{"formula": "tetragonal (P42/nmc) Hf0.25Zr0.75O2 with Al on 12.5% of the cation sites and compensating vacancies on 3.12% of the O sites", "case": "stress-free, one quasi-random Zr21Hf7Al4O62 cell", "xc": "GGA-PBEsol", "remark": "the same calculation in r2SCAN+rVV10 missed its lab check; a more distorted form of the stress-free polar phase is lower; the tetragonal cell is distorted, and is tetragonal only on average", "relative energy (polar Pca2_1 phase = 0) [meV per formula unit]": -55.5}
{"formula": "otherwise uncovered (10-10) surface of InN", "case": "reaction Ga(C2H5)3(g) + NH2* → NH(Ga(C2H5)2)* + C2H6(g) (exchange with a surface group; the two bonds swap partners) at a surface In atom, neighbouring N site occupied by H, cell area 1.61 nm²", "xc": "transition-state theory on rev-vdW-DF2//r2SCAN+rVV10", "remark": "not checked against measurements; a higher saddle may lie on the way; other bonds change too; the surface rearranged as it relaxed", "lg(k/s⁻¹), intermediate → TS, at 400 °C": -5.2, "lg(k/s⁻¹), intermediate → TS, at 550 °C": -1.8, "lg(k/s⁻¹), intermediate → TS, at 700 °C": 0.5}
{"formula": "cubic In2O3", "case": "Mg incorporated on the In sublattice paired with Mg incorporated on the In sublattice, charge -1, spin 1/2, on the In site with 6 O at a mean 2.18 Å and the In site with 6 O at a mean 2.19 Å, about C1 symmetry, nucleus: Mg with 6 O at 2.10 to 2.18 Å, part of the defect, 2.1 Å from the atom with the most spin", "xc": "HSE06 hybrid DFT", "remark": "this charge is never the stable one; the isotropic part lacks core polarization", "isotropic hyperfine constant a(²⁵Mg) [MHz]": 3.44, "axial component b of the ²⁵Mg hyperfine tensor (A∥ = A_iso + 2b) [MHz]": -0.25}
{"formula": "non-crystalline In–Ga–Zn oxide with [In]:[Ga]:[Zn] = 3:2:1", "case": "O atom (bonded to 2 In and 1 Ga; to 3 In and 1 Ga without the defect; 3.31 Å from the defect) at an O vacancy with one H 2.8 Å away (charge -1; as H on metal; the missing O was bonded to 4 In; the metals nearest to the vacant site are In at 1.7 Å, In at 2.0 Å, In at 2.2 Å, In at 2.4 Å and Ga at 3.4 Å)", "xc": "HSE06 on r2SCAN geometries", "remark": "such values missed their lab check; a learned potential made the glass; it may ionize in a larger cell; metals trap two of the electrons, and in HSE06 such forms are almost never as stable as charge +1; the sign means little, as η is near 1", "¹⁷O quadrupole coupling constant (C_Q) [MHz]": 3.09}
{"formula": "amorphous In-Ga-Zn oxide (In:Ga:Zn = 5:1:3)", "case": "Zn atom (bonded to 4 O; 2.62 Å from the defect) at interstitial H (charge -1; as H on metal; nearest metals Zn at 1.7 Å, In at 1.9 Å, Zn at 2.6 Å, In at 3.2 Å and In at 3.3 Å)", "xc": "r2SCAN meta-GGA", "remark": "not checked against measurements; a learned potential made the glass; usually not the lowest form at this charge; includes a lasting rearrangement of the glass; without the cell's charged background, about 0.2 eV higher per unit of positive charge; with the core hole its sign may differ", "initial-state zinc 1s core-electron binding energy minus its mean value in the film without defects [eV]": -0.28, "change in the atom's initial-state Zn 1s binding energy on introducing the defect [eV]": -0.46}
{"formula": "layered hexagonal AlN alloyed with Ca and Zr (8.33% and 8.33% of the cation sublattice, respectively), flat layers imposed", "case": "+2% biaxial strain relative to the wurtzite phase's (0001) plane, one Al40Ca4Zr4N48 SQS cell", "xc": "GGA-PBEsol", "remark": "not checked against measurements", "ΔE relative to the wurtzite film [meV per formula unit]": 197.5}
{"formula": "ZrSiO4", "sg": "I41/amd", "case": "P on Si's site next to a vacancy of Si, charge -3, atom: O with 2 Zr at 1.91 to 1.99 Å, 1.8 Å from the defect", "xc": "r2SCAN ΔSCF", "remark": "such values missed their lab check", "ΔBE(O 1s) vs. defect-free bulk [eV]": -2.99, "initial-state O 1s binding-energy shift with respect to the pristine crystal [eV]": -2.34, "core-hole screening component of the oxygen 1s XPS chemical shift vs. the defect-free crystal [eV]": -0.65}
{"formula": "non-crystalline In–Ga–Zn oxide with [In]:[Ga]:[Zn] = 1:4:1", "case": "In atom (bonded to 6 O; 3.50 Å from the defect) at interstitial H (charge -1; as H on metal; nearest metals In at 1.7 Å, Ga at 2.6 Å, In at 2.7 Å, Ga at 2.8 Å and Zn at 2.8 Å)", "xc": "r2SCAN meta-GGA", "remark": "such values missed their lab check, which had only other elements; a learned potential made the glass; usually not the lowest form at this charge", "indium-115 quadrupolar coupling C_Q [MHz]": -174, "asymmetry ηQ of the quadrupole coupling tensor": 0.85}